CHGNet 0.3.0 (machine-learned potential) predicts that TiN (titanium nitride) (space group P6₃/mmc, no. 194) (under uniaxial strain of -2% in the [112̄0] direction) has an energy relative to the unstrained cell of 2.484 meV/atom and a uniaxial stress, positive in tension of -4.641 GPa. AM05 gives NbPtSi₂ (space group Pmmm, no. 47) a volume of 14.3 Å³ per atom. PBEsol gives gamma-titanium aluminide a volume of 15.8 Å³ per atom. PET-OMat-S+D3(BJ) (machine-learned potential) gives O₂Rb₂Sn (space group P2₁2₁2₁, no. 19) (-1.5% isotropic strain within the (001) plane) (remark: without LO-TO splitting) a highest zone-center phonon frequency of 578 cm⁻¹. PBE gives YAuO2 (space group P63/mmc) (+3% biaxial strain in the (0001) plane) a lattice constant a of 3.689 Å, a lattice constant c of 11.88 Å, a density of 7.539 g/cm³, a mean distance to the nearest neighbour of 2.104 Å, a shortest distance from O to its first shell of neighbours of 2.030 Å and a longest distance from O to its first shell of neighbours of 2.328 Å. PBE predicts that VSiC2 (space group P3m1) has a density of states within about 0.2 eV of the Fermi level of 0.418 states/eV per atom. MEAM (force field) predicts that B2 MnNi (+2.4% isotropic strain within the (110) plane) (remark: not the ground state) has an energy relative to the unstrained cell of 8.650 meV/atom and a mean in-plane stress, positive in tension of 4.613 GPa. PBEsol gives NbSe₄W (space group P6̄m2, no. 187) (with the lattice vectors of NbWS₄) a density of states within about 0.2 eV of the Fermi level of 0.458 states/eV per atom. PBE gives ScTaO4 (space group Cmc21) (at 12 GPa) a theoretical band gap of 3.86 eV. optB86b-vdW gives Ga₂N₃Sc (space group P6₃mc, no. 186) a theoretical band gap of 2.08 eV. r²SCAN gives Al3P2As (space group P-3m1) a lattice constant a of 3.598 Å, a lattice constant c of 8.960 Å, a density of 3.601 g/cm³, a mean distance to the nearest neighbour of 2.532 Å, a shortest distance from Al to its first shell of neighbours of 2.505 Å and a longest distance from Al to its first shell of neighbours of 2.633 Å. LDA predicts that TaSnSe4 (space group P-3m1) has a density of states within about 0.2 eV of the Fermi level of 0.344 states/eV per atom.